DFT results

scalar-relativistic r2SCAN gives an isolated system of one neutral copper atom and one neutral arsenic atom (most stable electronic state found, E = 0 for the dissociated atoms) (remark: not checked against measurements) a V(r = 1.2 Å) of 35.66 eV, a V(r = 1.3 Å) of 21.34 eV, a V(r = 1.4 Å) of 12.33 eV, a V(r = 1.5 Å) of 6.592 eV, a V(r = 1.6 Å) of 2.923 eV and a V(r = 1.8 Å) of -0.832 eV.
scalar-relativistic ωB97M-V predicts that an isolated system of one neutral manganese atom and one neutral krypton atom (most stable electronic state found, E = 0 for the dissociated atoms) (remark: not checked against measurements) has a V(r = 0.25 Å) of 9370.2 eV, a V(r = 0.3 Å) of 6171.3 eV, a V(r = 0.35 Å) of 4188.4 eV, a V(r = 0.4 Å) of 2855.1 eV, a V(r = 0.45 Å) of 2018.8 eV and a V(r = 0.5 Å) of 1478.4 eV.